With GGA-PBEsol, we obtain for MgS (space group P63mc) an energy per atom referenced to the P42/mnm structure of -22.70 meV per atom.